Computed values

Calculations on SrAs₂ (P2₁/m) with r2SCANh yield a density of 5.08 g/cm³ and an energy above competing phases of 33 meV/atom.
Calculations on Ta₃W₅ (Im-3m) with revTPSS yield a density of 18.63 g/cm³ and a states at Fermi level of 0.44 per eV per atom.
Calculations on MgAl₂GeN₄ (I-42m) with r2SCAN yield a density of 3.89 g/cm³, an energy above competing phases of 37 meV/atom and a cohesive energy of 5.13 eV/atom.
Calculations on K₄Na₄W₇MoO₂₄ (P4mm) with r2SCAN+rVV10 yield a density of 7.08 g/cm³, an energy above competing phases of 0 meV/atom, a cohesive energy of 5.88 eV/atom and a states at Fermi level of 0.18 per eV per atom.
With r2SCAN, we obtain for Bi15Mg32VO72 (P3) a density of 6.21 g/cm³, an energy above competing phases of 6 meV/atom and a cohesive energy of 4.57 eV/atom.
Calculations on Cs₃Bi₂I₆Cl₃ (P-3m1) with r2SCAN+rVV10 yield a density of 4.78 g/cm³, an energy above competing phases of 14 meV/atom and a cohesive energy of 2.74 eV/atom.
In the lab, Cd4GeSe6 (Cc) shows a density of 5.57 g/cm³ (monoclinic, experimental density). Calculations on Cd₄GeSe₆ (Cc) with r2SCAN+rVV10 yield a density of 5.69 g/cm³, an energy above competing phases of 1 meV/atom and a cohesive energy of 2.93 eV/atom.
Calculations on V5C4 (C2/m) with r2SCAN yield a density of 5.72 g/cm³, an energy above competing phases of 35 meV/atom, a cohesive energy of 6.59 eV/atom and a states at Fermi level of 0.41 per eV per atom.